Calculated properties

## orthorhombic Sc$_{2}$In$_{3}$AlN$_{6}$ in #25, substitutional P impurity at the N site (site 4 of 6), 1-in-12 replacement
DFT (r2SCAN) results
lattice constant a: 3.242 Å
lattice constant b: 4.590 Å
lattice constant c: 9.848 Å
mean distance from the doped site to its 6 nearest neighbours: 2.481 Å
change in volume per atom: 5.790 %

## monoclinic Ga$_{2}$AlAsS$_{3}$ in #8
DFT (r2SCAN) results
remark: doubtful
hole mass (harmonic mean over directions): 0.715 m_e

## (11-20) rhombohedral ordered AlP$_{0.5}$As$_{0.5}$ surface in #166, thickness t = 9.0 Å
SCAN+rVV10 results
calculated band gap: 0.00 eV

## tetragonal Hf$_{5}$In in #123, substitutional Zr impurity at the Hf site (site 3 of 3), 1-in-20 replacement
DFT (r2SCAN) results
lattice constant a: 3.139 Å
lattice constant c: 13.59 Å
mean distance from the doped site to its 12 nearest neighbours: 3.153 Å
change in volume per atom: 0.175 %